| crystal | symmetry | theory | computed excess of the least direct gap over the band gap by DD-RSH-CAM [eV] |
|---|---|---|---|
| rhombohedral NaLa$_5$Ti$_5$O$_{18}$ (sodium lanthanum titanium oxide) | R3, rhombohedral | DD-RSH-CAM with spin-orbit coupling | 0.06 |
| triclinic Ba$_2$B$_3$S$_6$Br | P$\bar{1}$, triclinic | DD-RSH-CAM with spin-orbit coupling | 0.05 |
| beta-Tl$_2$TeO$_3$ | - | DD-RSH-CAM with spin-orbit coupling | 0.11 |
| KCdGeAs2 | P-1, No. 2 | DD-RSH-CAM with spin-orbit coupling | 0.13 |